{"compound": "(100) face of silicon in the 2×1 reconstruction, with each dimer passivated by one NH2 and one H and NH2 confined to one side of the row", "system": "etch step (*Si)2(*SiH)Si(NH2) + HF(g) + H2O(g) → (*Si)(*SiH)SiF(NH2) + *SiH + H2O(g) (HF breaking the Si-Si back bond, with H2O as the proton's relay), 1.18 nm² slab model", "method": "r2SCAN+rVV10", "remark": "not checked against measurements; a better way to the gas may need less", "desorption energy of the gas-phase product [eV]": 0.37}
{"compound": "OH-terminated α-cristobalite SiO2(101) (4.9 single silanols/nm²)", "system": "etch step (*O)3Si(OH) + HF(g) + H2O(g) → (*O)2SiF(OH) + *OH + H2O(g) (HF breaking the Si-O back bond, with H2O as the proton's relay), A = 1.63 nm² per surface cell", "method": "r2SCAN+rVV10", "remark": "not checked against measurements; a better way to the gas may need less", "desorption energy (E_des) of the gas-phase product [eV]": 0.51}